CaLa4Te5 (space group I4/mmm) by PET-MAD-S 1.6 (machine-learned potential) (remark: without LO-TO splitting) -> maximum zone-center phonon frequency (no LO-TO splitting) 170 cm^-1
Bi2Ir (space group C2/m) by SevenNet-l3i5 (machine-learned potential) (remark: without LO-TO splitting) -> maximum zone-center phonon frequency (no LO-TO splitting) 138 cm^-1
MgBa2F6 (space group P-3m1) by DFT-PBEsol (remark: without LO-TO splitting) -> maximum zone-center phonon frequency (no LO-TO splitting) 446 cm^-1
Pb4Mg3Se7 (space group C2/m) by DFT-PBEsol (remark: without LO-TO splitting) -> maximum zone-center phonon frequency (no LO-TO splitting) 255 cm^-1
Cu3Pt3Co (space group R3m) by DFT-r2SCAN (remark: without LO-TO splitting) -> maximum zone-center phonon frequency (no LO-TO splitting) 265 cm^-1
V2Ga2O7 (space group C2/m) by DFT-PBEsol (remark: without LO-TO splitting) -> maximum zone-center phonon frequency (no LO-TO splitting) 816 cm^-1
manganese(II) fluorosulfate (space group P-3) by MACE-MPA-0+D3(BJ) (machine-learned potential) (remark: without LO-TO splitting) -> maximum zone-center phonon frequency (no LO-TO splitting) 1162 cm^-1
In2BSb3 (space group I-4m2) by SevenNet-l3i5 (machine-learned potential) (remark: without LO-TO splitting) -> maximum zone-center phonon frequency (no LO-TO splitting) 436 cm^-1
Bi2Sc2Sr2S (space group I4/mmm) by DFT-PBEsol (remark: without LO-TO splitting) -> maximum zone-center phonon frequency (no LO-TO splitting) 452 cm^-1
AlCu3Nb2 (space group P6_3/mmc) by PET-OMat-S (machine-learned potential) (remark: without LO-TO splitting) -> maximum zone-center phonon frequency (no LO-TO splitting) 388 cm^-1
Nb3CN2 (space group P-62m) by PET-OMAD-S (machine-learned potential) (remark: without LO-TO splitting) -> maximum zone-center phonon frequency (no LO-TO splitting) 606 cm^-1
Pt3CoFe2 (space group Cmmm) by SevenNet-0 (machine-learned potential) (remark: without LO-TO splitting) -> maximum zone-center phonon frequency (no LO-TO splitting) 231 cm^-1
NbTlNa2O4 (space group I-42m) by DFT-PBEsol (remark: without LO-TO splitting) -> maximum zone-center phonon frequency (no LO-TO splitting) 779 cm^-1
Au4In2SnSb (space group I4/mmm) by MACE-MPA-0 (machine-learned potential) (remark: without LO-TO splitting) -> maximum zone-center phonon frequency (no LO-TO splitting) 117 cm^-1
In6MgCa2 (space group P-3m1) by PET-OMat-S (machine-learned potential) (remark: without LO-TO splitting) -> maximum zone-center phonon frequency (no LO-TO splitting) 259 cm^-1
Ca2ScCu9 (space group C2/m) by DFT-PBEsol (remark: without LO-TO splitting) -> maximum zone-center phonon frequency (no LO-TO splitting) 285 cm^-1
ordered Sc0.25In0.25Al0.5N (space group C2/m) by PET-OMat-S (machine-learned potential) (remark: without LO-TO splitting) -> maximum zone-center phonon frequency (no LO-TO splitting) 631 cm^-1
Ga2InAsSb2 (space group Cm) by PET-OMat-S (machine-learned potential) (remark: without LO-TO splitting) -> maximum zone-center phonon frequency (no LO-TO splitting) 229 cm^-1
Sc3La2 (space group R-3m) by DFT-PBEsol (remark: without LO-TO splitting) -> maximum zone-center phonon frequency (no LO-TO splitting) 193 cm^-1
Mg2Ga2S2Se3 (space group P-3m1) by PET-OMat-S+D3(BJ) (machine-learned potential) (remark: without LO-TO splitting) -> maximum zone-center phonon frequency (no LO-TO splitting) 446 cm^-1
HfPt2Au (space group P4/mmm) by DFT-PBEsol (remark: without LO-TO splitting) -> maximum zone-center phonon frequency (no LO-TO splitting) 162 cm^-1
scandium orthotantalate (space group P2_1) by MACE-MPA-0 (machine-learned potential) (remark: without LO-TO splitting) -> maximum zone-center phonon frequency (no LO-TO splitting) 792 cm^-1
Ti2HfC2N (space group I4mm) by SevenNet-l3i5 (machine-learned potential) (remark: without LO-TO splitting) -> maximum zone-center phonon frequency (no LO-TO splitting) 667 cm^-1
SrBaGe3 (space group Cmcm) by PET-OMAD-S (machine-learned potential) (remark: without LO-TO splitting) -> maximum zone-center phonon frequency (no LO-TO splitting) 234 cm^-1